1. reaction Ru(dmpd)2* → Ru(dmpd)* + dmpd* on Ru(0001) precovered with 7.5 NH per nm², 1.59 nm² cell, dmpd: 2,4-dimethylpentadienyl: rev-vdW-DF2 (remark: the layer has a lower arrangement that the search missed; the saddle has no imaginary mode on a rigid slab; the saddle is mainly another motion than the bond's breaking) d_TS(Ru-C), breaking bond 2.67 Å, q_ads(TS), net Bader charge -0.27 e, zero-point vibrational energy correction to the forward reaction barrier -0.13 eV
2. interstitial B at the coincidence interface of C54 TiSi2(001) with two sheets of graphene, coverage one atom per 0.59 nm², 1:4 matching of surface cells, rotation 0.1°, graphene strain -2.8% and -3.4%, lattice setting a ≤ b ≤ c: RPBE+D4 (remark: not checked against measurements; an idealized interface, with no sites tried inside the graphene) E_seg,min (bulk interstitial reference in TiSi₂, negative = bound) -0.07 eV